DFT results

binary-encounter-Bethe (BEB) theory on Hartree-Fock orbitals with an ωB97M-V threshold gives gaseous InMe(SiMe3) (name: methyl(trimethylsilyl)indium) (remark: not checked against measurements) a total electron-impact ionization cross section at 50 eV of 19.2 Å², a total electron-impact ionization cross section at 70 eV of 19.9 Å², a total electron-impact ionization cross section at 100 eV of 19.0 Å², a total electron-impact ionization cross section at 200 eV of 14.9 Å², a total electron-impact ionization cross section at 500 eV of 8.68 Å² and a total electron-impact ionization cross section at 1000 eV of 5.27 Å².
binary-encounter-Bethe (BEB) theory on Hartree-Fock orbitals with an ωB97M-V threshold predicts that gaseous GaMe(NH2) (name: amido(methyl)gallium) (remark: not checked against measurements) has a total electron-impact ionization cross section at 50 eV of 8.37 Å², a total electron-impact ionization cross section at 70 eV of 8.80 Å², a total electron-impact ionization cross section at 100 eV of 8.56 Å², a total electron-impact ionization cross section at 200 eV of 6.90 Å², a total electron-impact ionization cross section at 500 eV of 4.23 Å² and a total electron-impact ionization cross section at 1000 eV of 2.65 Å².
binary-encounter-Bethe (BEB) theory on Hartree-Fock orbitals with an ωB97M-V threshold predicts that gaseous Rh(CNMe) (name: (methyl isocyanide)rhodium) (remark: not checked against measurements; Hartree-Fock's electronic state may differ from DFT's) has a total electron-impact ionization cross section at 50 eV of 11.2 Å², a total electron-impact ionization cross section at 70 eV of 11.8 Å², a total electron-impact ionization cross section at 100 eV of 11.6 Å², a total electron-impact ionization cross section at 200 eV of 9.39 Å², a total electron-impact ionization cross section at 500 eV of 5.66 Å² and a total electron-impact ionization cross section at 1000 eV of 3.47 Å².
binary-encounter-Bethe (BEB) theory on Hartree-Fock orbitals with an ωB97M-V threshold predicts that gaseous BMe(NMe2) (name: (dimethylamido)(methyl)boron) (remark: not checked against measurements) has a total electron-impact ionization cross section at 50 eV of 12.0 Å², a total electron-impact ionization cross section at 70 eV of 12.7 Å², a total electron-impact ionization cross section at 100 eV of 12.3 Å², a total electron-impact ionization cross section at 200 eV of 9.69 Å², a total electron-impact ionization cross section at 500 eV of 5.66 Å² and a total electron-impact ionization cross section at 1000 eV of 3.42 Å².
binary-encounter-Bethe (BEB) theory on Hartree-Fock orbitals with an ωB97M-V threshold gives gaseous HfCp2Br (name: bromobis(cyclopentadienyl)hafnium) (remark: not checked against measurements; Hartree-Fock's electronic state may differ from DFT's) a total electron-impact ionization cross section at 50 eV of 28.8 Å², a total electron-impact ionization cross section at 70 eV of 30.0 Å², a total electron-impact ionization cross section at 100 eV of 28.8 Å², a total electron-impact ionization cross section at 200 eV of 22.4 Å², a total electron-impact ionization cross section at 500 eV of 13.0 Å² and a total electron-impact ionization cross section at 1000 eV of 7.85 Å².
binary-encounter-Bethe (BEB) theory on Hartree-Fock orbitals with an ωB97M-V threshold predicts that gaseous ZrCl2(NEtMe) (name: dichloro(ethylmethylamido)zirconium) (remark: not checked against measurements; Hartree-Fock's electronic state may differ from DFT's) has a total electron-impact ionization cross section at 50 eV of 19.3 Å², a total electron-impact ionization cross section at 70 eV of 20.4 Å², a total electron-impact ionization cross section at 100 eV of 19.8 Å², a total electron-impact ionization cross section at 200 eV of 15.6 Å², a total electron-impact ionization cross section at 500 eV of 9.09 Å² and a total electron-impact ionization cross section at 1000 eV of 5.49 Å².
binary-encounter-Bethe (BEB) theory on Hartree-Fock orbitals with an ωB97M-V threshold gives gaseous SnMe3(NEt2) (name: (diethylamido)trimethyltin) (remark: not checked against measurements) a total electron-impact ionization cross section at 50 eV of 24.5 Å², a total electron-impact ionization cross section at 70 eV of 25.8 Å², a total electron-impact ionization cross section at 100 eV of 25.0 Å², a total electron-impact ionization cross section at 200 eV of 19.6 Å², a total electron-impact ionization cross section at 500 eV of 11.3 Å² and a total electron-impact ionization cross section at 1000 eV of 6.83 Å².
binary-encounter-Bethe (BEB) theory on Hartree-Fock orbitals with an ωB97M-V threshold gives gaseous Ir(Me-amd)2 (name: bis(N,N'-dimethylacetamidinato)iridium) (remark: not checked against measurements; Hartree-Fock's electronic state may differ from DFT's) a total electron-impact ionization cross section at 50 eV of 34.0 Å², a total electron-impact ionization cross section at 70 eV of 36.0 Å², a total electron-impact ionization cross section at 100 eV of 35.2 Å², a total electron-impact ionization cross section at 200 eV of 28.1 Å², a total electron-impact ionization cross section at 500 eV of 16.6 Å² and a total electron-impact ionization cross section at 1000 eV of 10.1 Å².
binary-encounter-Bethe (BEB) theory on Hartree-Fock orbitals with an ωB97M-V threshold predicts that gaseous GaMe(NH3) (name: ammine(methyl)gallium) (remark: not checked against measurements) has a total electron-impact ionization cross section at 50 eV of 9.82 Å², a total electron-impact ionization cross section at 70 eV of 10.1 Å², a total electron-impact ionization cross section at 100 eV of 9.69 Å², a total electron-impact ionization cross section at 200 eV of 7.65 Å², a total electron-impact ionization cross section at 500 eV of 4.61 Å² and a total electron-impact ionization cross section at 1000 eV of 2.87 Å².
binary-encounter-Bethe (BEB) theory on Hartree-Fock orbitals with an ωB97M-V threshold predicts that gaseous ZrCp(NH2)2 (name: diamido(cyclopentadienyl)zirconium) (remark: not checked against measurements; Hartree-Fock's electronic state may differ from DFT's) has a total electron-impact ionization cross section at 50 eV of 20.1 Å², a total electron-impact ionization cross section at 70 eV of 21.1 Å², a total electron-impact ionization cross section at 100 eV of 20.5 Å², a total electron-impact ionization cross section at 200 eV of 16.2 Å², a total electron-impact ionization cross section at 500 eV of 9.48 Å² and a total electron-impact ionization cross section at 1000 eV of 5.74 Å².
binary-encounter-Bethe (BEB) theory on Hartree-Fock orbitals with an ωB97M-V threshold gives gaseous BEt2 (name: diethylboron) (remark: not checked against measurements) a total electron-impact ionization cross section at 50 eV of 12.7 Å², a total electron-impact ionization cross section at 70 eV of 13.4 Å², a total electron-impact ionization cross section at 100 eV of 12.9 Å², a total electron-impact ionization cross section at 200 eV of 10.1 Å², a total electron-impact ionization cross section at 500 eV of 5.84 Å² and a total electron-impact ionization cross section at 1000 eV of 3.52 Å².
binary-encounter-Bethe (BEB) theory on Hartree-Fock orbitals with an ωB97M-V threshold predicts that gaseous W(NtBu)2 (name: bis(tert-butylimido)tungsten) (remark: not checked against measurements; Hartree-Fock's electronic state may differ from DFT's; spin-contaminated) has a total electron-impact ionization cross section at 50 eV of 28.8 Å², a total electron-impact ionization cross section at 70 eV of 30.4 Å², a total electron-impact ionization cross section at 100 eV of 29.5 Å², a total electron-impact ionization cross section at 200 eV of 23.4 Å², a total electron-impact ionization cross section at 500 eV of 13.7 Å² and a total electron-impact ionization cross section at 1000 eV of 8.30 Å².
binary-encounter-Bethe (BEB) theory on Hartree-Fock orbitals with an ωB97M-V threshold predicts that gaseous Mo(NtBu)(OH)2 (name: (tert-butylimido)dihydroxomolybdenum) (remark: not checked against measurements; Hartree-Fock's electronic state may differ from DFT's; a ground state's spin is unsure) has a total electron-impact ionization cross section at 50 eV of 19.2 Å², a total electron-impact ionization cross section at 70 eV of 20.7 Å², a total electron-impact ionization cross section at 100 eV of 20.5 Å², a total electron-impact ionization cross section at 200 eV of 16.7 Å², a total electron-impact ionization cross section at 500 eV of 10.0 Å² and a total electron-impact ionization cross section at 1000 eV of 6.13 Å².
binary-encounter-Bethe (BEB) theory on Hartree-Fock orbitals with an ωB97M-V threshold gives gaseous Si(OH)2(OMe) (name: dihydroxo(methoxo)silicon) (remark: not checked against measurements) a total electron-impact ionization cross section at 50 eV of 9.11 Å², a total electron-impact ionization cross section at 70 eV of 10.1 Å², a total electron-impact ionization cross section at 100 eV of 10.2 Å², a total electron-impact ionization cross section at 200 eV of 8.51 Å², a total electron-impact ionization cross section at 500 eV of 5.20 Å² and a total electron-impact ionization cross section at 1000 eV of 3.21 Å².
binary-encounter-Bethe (BEB) theory on Hartree-Fock orbitals with an ωB97M-V threshold predicts that gaseous PtMe2(cod) (name: (1,5-cyclooctadiene)dimethylplatinum) (remark: not checked against measurements; Hartree-Fock's electronic state may differ from DFT's) has a total electron-impact ionization cross section at 50 eV of 29.3 Å², a total electron-impact ionization cross section at 70 eV of 31.1 Å², a total electron-impact ionization cross section at 100 eV of 30.3 Å², a total electron-impact ionization cross section at 200 eV of 24.1 Å², a total electron-impact ionization cross section at 500 eV of 14.2 Å² and a total electron-impact ionization cross section at 1000 eV of 8.62 Å².
binary-encounter-Bethe (BEB) theory on Hartree-Fock orbitals with an ωB97M-V threshold gives gaseous ZnMe(Me-amd) (name: (N,N'-dimethylacetamidinato)(methyl)zinc) (remark: not checked against measurements) a total electron-impact ionization cross section at 50 eV of 18.4 Å², a total electron-impact ionization cross section at 70 eV of 19.7 Å², a total electron-impact ionization cross section at 100 eV of 19.5 Å², a total electron-impact ionization cross section at 200 eV of 16.0 Å², a total electron-impact ionization cross section at 500 eV of 9.74 Å² and a total electron-impact ionization cross section at 1000 eV of 6.04 Å².